Formula & Symmetry & Method & Number of electrons in occupied 5s states per In atom & Centroid of the occupied In 5s PDOS (E_F = 0) [eV] & Number of electrons in occupied 5p states per In atom & Centroid of the occupied In 5p PDOS (E_F = 0) [eV] & Number of electrons in occupied 3p states per Si atom & Centroid of the occupied Si 3p PDOS (E_F = 0) [eV] \\
\hline
EuPt2InSi & P4/nmm & r²SCAN & 1.1 & -6.01 & 2.1 & -3.45 & 2.7 & -4.24 \\